DFT results

Calculations on a hafnium substitutional on silicon paired with a carbon substitutional on silicon (Hf_Si–C_Si) in β-trisilicon tetranitride in P63/m (charge -1, spin 1/2, about Cs symmetry, nucleus: N with 3 Si at 1.73 to 1.75 Å, 3.84 Å from the atom with the most spin, mean of 2 alike) with HSE06 yield a ¹⁴N principal hyperfine coupling constant (smallest in magnitude) of 6.12 MHz, a ¹⁴N principal hyperfine coupling constant (middle by magnitude) of 6.15 MHz, a principal ¹⁴N hyperfine coupling constant of largest magnitude of 7.32 MHz and a core polarisation term of the ¹⁴N isotropic HFCC of -0.21 MHz.
With HSE06, we obtain for zinc incorporated on the boron sublattice in cubic boron nitride in No. 216 (charge 0, spin 1/2, about C3v symmetry, nucleus: N with 4 B at 1.55 to 1.57 Å, 5.36 Å from the atom with the most spin, mean of 3 alike) a ¹⁴N principal hyperfine coupling constant (smallest in magnitude) of 0.46 MHz, a ¹⁴N principal hyperfine coupling constant (middle by magnitude) of 0.49 MHz, a principal ¹⁴N hyperfine coupling constant of largest magnitude of 2.91 MHz and a core polarisation term of the ¹⁴N isotropic HFCC of -0.76 MHz.